Formula; Space group; System; Functional; Result
InGaPAs; R3m; (0001) plane strained biaxially by +1.5%; DFT (LDA); "E(ε) − E(0) 4.432 meV atom⁻¹; mean biaxial stress (tension positive) 2.039 GPa"
LiBeP; P4/nmm; (001) plane strained biaxially by +0.5%; DFT (r2SCAN); "E(ε) − E(0) 0.358 meV atom⁻¹; mean biaxial stress (tension positive) 0.900 GPa"
Mn2FeNi; P4/mmm; (100) plane strained biaxially by +0.5%; MEAM (force field); "E(ε) − E(0) 0.297 meV atom⁻¹; mean biaxial stress (tension positive) 0.783 GPa"
zinc blende aluminium phosphide; -; (110) plane strained biaxially by -1%; DFT (LDA); "E(ε) − E(0) 2.323 meV atom⁻¹; mean biaxial stress (tension positive) -1.819 GPa"
SrHfO3; Imma; +1% uniaxial strain along [100], other dimensions held; DFT-PBEsol; "E(ε) − E(0) 1.071 meV atom⁻¹; applied uniaxial stress (σ > 0 for tension) 2.893 GPa"
Ba2AgSi3; Fddd; ε_[001] = +1.2%, uniaxial; DFT-PBE; "E(ε) − E(0) 0.851 meV atom⁻¹; applied uniaxial stress (σ > 0 for tension) 0.884 GPa"
WReSnSe6; Cm; +1% biaxial strain in the (001) plane; PBE+D3(BJ); "E(ε) − E(0) 1.418 meV atom⁻¹; mean biaxial stress (tension positive) 1.097 GPa"
zirconium germanate; Cmmm; ε_[100] = +2%, uniaxial; DFT-PBEsol; "E(ε) − E(0) 4.249 meV atom⁻¹; applied uniaxial stress (σ > 0 for tension) 6.407 GPa"
SrSnO3; Imma; -4.5% biaxial strain in the (001) plane, other dimensions held; PET-OMat-S (machine-learned potential); "E(ε) − E(0) 61.21 meV atom⁻¹; mean biaxial stress (tension positive) -17.57 GPa"
matlockite (PbFCl); P4/nmm; (001) in-plane biaxial strain of -2.25%, no out-of-plane cell relaxation; DFT (LDA); "E(ε) − E(0) 10.17 meV atom⁻¹; mean biaxial stress (tension positive) -3.965 GPa"
HgTe; P3221; +2.25% biaxial strain in the (0001) plane, other dimensions held; DFT-PBE; "E(ε) − E(0) 1.491 meV atom⁻¹; mean biaxial stress (tension positive) 0.429 GPa"
SnGe13; Cm; (010) in-plane biaxial strain of -3%, no out-of-plane cell relaxation; DFT-PBE; "E(ε) − E(0) 22.27 meV atom⁻¹; mean biaxial stress (tension positive) -5.068 GPa"